cubic MgO (Fm-3m), Mg recoil, bonded to 6 O, 184-atom cell at 0 K, kicked about 3° off [211], 37° from pointing at a bonded neighbour, on a line that passes 1.1 Å from the O atom 3.5 Å ahead, one trajectory after a recoil of 56.3 eV by r²SCAN molecular dynamics -> time of maximum potential energy 63.2 fs, PKA displacement magnitude Δr at maximum E_pot 3.28 angstrom, shortest Mg-Mg interatomic distance in the supercell during the trajectory 1.58 angstrom, Mg–O distance of closest approach in the simulation cell 1.20 angstrom, shortest O-O interatomic distance in the supercell during the trajectory 1.34 angstrom
Si2N2O, O recoil, sinoite structure, axes c < b < a, bonded to 2 Si, 200-atom cell at 0 K, kicked along [0.31 -1 -0.4], 80° from pointing at a bonded neighbour, on a line that passes 0.8 Å from the N atom 4.1 Å ahead, one trajectory after a recoil of 13.1 eV by r²SCAN molecular dynamics -> time of maximum potential energy 39.1 fs, PKA displacement magnitude Δr at maximum E_pot 2.47 angstrom, shortest N-N interatomic distance in the supercell during the trajectory 2.57 angstrom, N–O distance of closest approach in the simulation cell 1.42 angstrom, N–Si distance of closest approach in the simulation cell 1.66 angstrom, shortest O-O interatomic distance in the supercell during the trajectory 2.30 angstrom
Al2O3, O recoil, corundum structure, bonded to 4 Al, 190-atom cell at 0 K, kicked about 3° off [0001], 49° from pointing at a bonded neighbour, on a line that passes 0.3 Å from the O atom 4.3 Å ahead, one trajectory after a recoil of 35.7 eV by r²SCAN molecular dynamics -> time of maximum potential energy 44.0 fs, PKA displacement magnitude Δr at maximum E_pot 4.00 angstrom, shortest Al-Al interatomic distance in the supercell during the trajectory 2.46 angstrom, Al–O distance of closest approach in the simulation cell 1.45 angstrom, shortest O-O interatomic distance in the supercell during the trajectory 1.26 angstrom
SiO2, Si recoil, α-quartz structure, bonded to 4 O, 180-atom cell at 0 K, kicked along [-0.76 1 -0.24 0.7], 9° from pointing at a bonded neighbour, on a line that passes 0.2 Å from the O atom 1.6 Å ahead, one trajectory after a recoil of 29.7 eV by r²SCAN molecular dynamics -> time of maximum potential energy 60.1 fs, PKA displacement magnitude Δr at maximum E_pot 0.75 angstrom, shortest O-O interatomic distance in the supercell during the trajectory 1.60 angstrom, O–Si distance of closest approach in the simulation cell 1.14 angstrom, shortest Si-Si interatomic distance in the supercell during the trajectory 2.44 angstrom
HfO2, Hf recoil, monoclinic baddeleyite structure, axes a < b < c, β = 99°, bonded to 7 O, 192-atom cell at 0 K, kicked about 3° off [100], 33° from pointing at a bonded neighbour, on a line that passes 1.1 Å from the O atom 1.7 Å ahead, one trajectory after a recoil of 14.3 eV by r²SCAN molecular dynamics (remark: may be off, as a trajectory didn't conserve energy well) -> time of maximum potential energy 95.8 fs, PKA displacement magnitude Δr at maximum E_pot 1.87 angstrom, shortest Hf-Hf interatomic distance in the supercell during the trajectory 2.76 angstrom, Hf–O distance of closest approach in the simulation cell 1.74 angstrom, shortest O-O interatomic distance in the supercell during the trajectory 2.11 angstrom
cubic C (Fd-3m), C recoil, bonded to 4 C, 184-atom cell at 0 K, kicked about 3° off [111], 3° from pointing at a bonded neighbour, on a line that passes 0.1 Å from the C atom 1.5 Å ahead, one trajectory after a recoil of 35.7 eV by r²SCAN molecular dynamics -> time of maximum potential energy 25.8 fs, PKA displacement magnitude Δr at maximum E_pot 0.67 angstrom, shortest C-C interatomic distance in the supercell during the trajectory 0.91 angstrom
cubic Si (Fd-3m), Si recoil, bonded to 4 Si, 144-atom cell at 0 K, kicked along [0.29 0 -1], 44° from pointing at a bonded neighbour, on a line that passes 1.4 Å from the Si atom 4.3 Å ahead, one trajectory after a recoil of 24.8 eV by r²SCAN molecular dynamics -> time of maximum potential energy 106.0 fs, PKA displacement magnitude Δr at maximum E_pot 3.13 angstrom, shortest Si-Si interatomic distance in the supercell during the trajectory 1.66 angstrom